RPBE//rev-vdW-DF2 gives CH3CH2CH3 on Si-terminated Mo5Si3(110) (remark: the same calculation in rev-vdW-DF2 missed its lab check) an adsorption energy E_ads (negative = bound) of 0.17 eV and a formation energy relative to CH4(g) and H2(g) of 1.77 eV.

RPBE//rev-vdW-DF2 predicts that cyclo[CH2CH2CH2CHCH] adsorbed on Al/Ni-terminated NiAl(110) (remark: the same calculation in rev-vdW-DF2 missed its lab check) has an adsorption energy E_ads (negative = bound) of 0.21 eV and a formation energy relative to CH4(g) and H2(g) of 5.58 eV.

r2SCAN+rVV10//rev-vdW-DF2 predicts that HN(CH3)2* on Hf/N-terminated HfN(100) (remark: the same calculation in rev-vdW-DF2 missed its lab check; the program warned about an electronic state) has an adsorption energy E_ads (negative = bound) of -1.36 eV and a reaction energy to form it from the gases CH4, NH3 and H2 of 0.75 eV.

r2SCAN+rVV10 predicts that adsorbed Cr(CO)6 on bare Co(0001) (associative (non-dissociative) adsorption at 1.19 nm⁻²) (remark: this method missed its lab check) has an adsorption energy (negative if bound) of -2.09 eV.

RPA+rSE@PBEsol//r2SCAN+rVV10 gives NH3 adsorbed on monolayer WS2 (freestanding) (associative (non-dissociative) adsorption at 0.72 nm⁻²) (remark: not checked against measurements) an adsorption energy (negative if bound) of -0.17 eV.

r2SCAN+rVV10//rev-vdW-DF2 predicts that SiCl2 adsorbed on Ni/Si-terminated NiSi(111) precovered with 13.0 Si per nm² (1.16 nm² cell) (remark: the same calculation in rev-vdW-DF2 missed its lab check on clean surfaces) has an adsorption energy E_ads (negative = bound) of -2.31 eV and an adsorption energy relative to that on the clean surface (positive = destabilized) of 0.49 eV.

ωB97M-V//r2SCAN+rVV10 gives Te(SiMe3)2 adsorbed on hydroxylated α-Al2O3(0001), with 15.3 bridging OH per nm² (associative (non-dissociative) adsorption at 0.73 nm⁻²) (remark: not checked against measurements) an adsorption energy (negative if bound) of -0.97 eV.

RPBE-D3//r2SCAN+rVV10 predicts that CF2 adsorbed on amine-functionalized monoclinic HfO2(001) with bridging NH2 and bridging OH at 3.8 and 3.8 per nm², respectively (associative (non-dissociative) adsorption at 0.95 nm⁻²) (remark: not checked against measurements; the surface is metastable, as it has a lower form; at best metastable, as a reacted form is lower in r2SCAN+rVV10; a bond of the surface opens) has an adsorption energy (negative if bound) of -1.22 eV.

ωB97M-V//r2SCAN+rVV10 gives AlMe3 adsorbed on bare α-quartz SiO2(0001), closed by siloxane bridges (coverage 0.70 per nm², intact) (remark: not checked against measurements; counts from the monomer, though the vapour can be largely dimers) an adsorption energy (negative if bound) of -0.61 eV.

optB88-vdW//rev-vdW-DF2 predicts that Co(CO)4 adsorbed on Si-terminated CoSi2(111) (remark: the same calculation in rev-vdW-DF2 missed its lab check) has an adsorption energy E_ads (negative = bound) of -1.81 eV and a reaction energy to form it from solid cobalt and gaseous CH4, H2O and H2 of 6.41 eV.

r2SCAN+rVV10 predicts that Ta(NMe2)5 adsorbed on fluorinated monoclinic ZrO2(-111), with 18.0 F per nm² (associative (non-dissociative) adsorption at 0.75 nm⁻²) (remark: not checked against measurements; the surface is metastable, as it has a lower form; a bond of the surface opens) has an adsorption energy (negative if bound) of -1.70 eV.

r2SCAN+rVV10 in VASP predicts that Cl2 adsorbed on monolayer MoS2 (freestanding) (associative (non-dissociative) adsorption at 0.72 nm⁻²) (remark: not checked against measurements) has an adsorption energy (negative if bound) of -0.26 eV.

RPBE gives oxygen atom bound to the bare copper(111) surface (θ = 1.14 nm⁻²) (remark: the same calculation in r2SCAN+rVV10 missed its lab check) an adsorption energy (negative if bound) of -4.29 eV and an adsorption energy using one-half the total energy of free O2 as the zero of -1.39 eV.

r2SCAN+rVV10//rev-vdW-DF2 predicts that H2 on Al/Sc-terminated Al3Sc(111) with 13.8 preadsorbed Al atoms/nm² (1.16 nm² surface supercell) (remark: the same calculation in rev-vdW-DF2 missed its lab check on clean surfaces) has an adsorption energy E_ads (negative = bound) of -0.04 eV.

rev-vdW-DF2 predicts that CF3CHO adsorbed on Ru(0001) (remark: this method missed its lab check) has an adsorption energy E_ads (negative = bound) of -1.59 eV and an E_form using H2O, CH4, HF and H2 gases as references of 3.21 eV.

rev-vdW-DF2//r2SCAN+rVV10 predicts that Hf(NEtMe)4 adsorbed on amorphous Si3N4 with 4.3 NH2 and 4.3 NH per nm² (coverage 0.43 per nm², intact) (remark: not checked against measurements; partly dissociated, with a bond stretched by over 18%; one small patch, and a learned potential made the glass; the surface is metastable, as it has a lower form; a bond of the surface opens) has an adsorption energy (negative if bound) of -1.14 eV.

rev-vdW-DF2 predicts that CH3Cl adsorbed on the Si-terminated (112) surface of tetragonal MoSi2 (remark: this method missed its lab check) has an adsorption energy E_ads (negative = bound) of -0.36 eV and a reaction energy to form it from the gases CH4, HCl and H2 of 0.48 eV.

r2SCAN+rVV10//rev-vdW-DF2 predicts that AlH2Cl(ads) on Al-terminated CuAl2(001), θ phase (remark: the same calculation in rev-vdW-DF2 missed its lab check) has an adsorption energy E_ads (negative = bound) of -2.08 eV and a formation energy (reference species: Al(s), HCl(g), H2(g)) of -2.18 eV.

rev-vdW-DF2 gives GaMe3 adsorbed on bare θ-TaN(0001), ending in Ta (associative (non-dissociative) adsorption at 1.12 nm⁻²) (remark: the same calculation in r2SCAN+rVV10 missed its lab check; the surface is metastable, as it has a lower form; at best metastable, as a reacted form is lower in r2SCAN+rVV10) an adsorption energy (negative if bound) of -2.13 eV.

r2SCAN+rVV10//rev-vdW-DF2 gives CH3CH2NHCH3 on Ir(111) (remark: the same calculation in rev-vdW-DF2 missed its lab check) an adsorption energy E_ads (negative = bound) of -1.83 eV and a reaction energy to form it from the gases CH4, NH3 and H2 of 0.90 eV.

RPA+rSE@PBEsol//r2SCAN+rVV10 predicts that SiH4 adsorbed on chlorinated rutile TiO2(110), with 2.6 terminal Cl and 2.6 bridging Cl per nm² (coverage 0.87 per nm², intact) (remark: not checked against measurements; depends on the slab's thickness; at best metastable, as a reacted form is lower in r2SCAN+rVV10) has an adsorption energy (negative if bound) of -0.62 eV.

r2SCAN+rVV10 gives CF3 adsorbed on bare W(110) (coverage 0.88 per nm², intact) (remark: this method missed its lab check; at best metastable, as a reacted form is lower in r2SCAN+rVV10) an adsorption energy (negative if bound) of -2.61 eV.

RPBE predicts that BH3/TiN(100), clean surface (associative (non-dissociative) adsorption at 0.86 nm⁻²) (remark: the same calculation in r2SCAN+rVV10 missed its lab check; counts from the monomer, though the vapour can be largely dimers) has an adsorption energy (negative if bound) of -1.81 eV.

HSE06-D3//r2SCAN+rVV10 gives iPrOH adsorbed on bare InP(110) (coverage 0.68 per nm², intact) (remark: the same calculation in r2SCAN+rVV10 missed its lab check) an adsorption energy (negative if bound) of -1.14 eV.